Simulation summary

We ran PBEsol on BaTa2O6 (barium metatantalate) (P4/mmm) and found that its lowest Γ-point phonon frequency excluding acoustic modes (imaginary reported as negative) is 62.33 1/cm, its mean clamped-ion dielectric constant is 5.427, its κl,avg (300 K) is 8.928 W/(m·K), its κL perpendicular to c at 300 K is 10.94 W/(m·K), its direction-averaged lattice contribution to the thermal conductivity at 300 K with every element isotopically pure is 8.941 W/(m·K) and its mean long-wavelength refractive index is 2.329.
We ran MACE-MPA-0 (machine-learned potential) on ilmenite TiNiO3 (R-3) (remark: not the ground state) and found that its lowest Γ-point phonon frequency excluding acoustic modes (imaginary reported as negative) is 172.1 1/cm.
When Sr2As2O2S3 (C2/m) is calculated with PBEsol, the lowest Γ-point phonon frequency excluding acoustic modes (imaginary reported as negative) is -124.5 1/cm, the mean clamped-ion dielectric constant is 9.733 and the mean long-wavelength refractive index is 3.120.
We ran r²SCAN on KTlBa2Br6 (R3) (keeping the KTlPb2Br6 lattice) and found that its lowest Γ-point phonon frequency excluding acoustic modes (imaginary reported as negative) is 24.77 1/cm.
We ran LDA on chalcopyrite ZnSnAs2 (I-42d) and found that its lowest Γ-point phonon frequency excluding acoustic modes (imaginary reported as negative) is 60.99 1/cm.
We ran HSE06 on Ta2ZnAl (I4/mmm) and found that its lowest Γ-point phonon frequency excluding acoustic modes (imaginary reported as negative) is 85.21 1/cm.
We ran LDA+SOC on SrO2 (strontium dioxide) (Cmcm) and found that its lowest Γ-point phonon frequency excluding acoustic modes (imaginary reported as negative) is 115.3 1/cm.
We ran PBEsol on Ba2LaTaO6 (C2/m) (at 2.5 GPa) and found that its lowest Γ-point phonon frequency excluding acoustic modes (imaginary reported as negative) is 68.60 1/cm.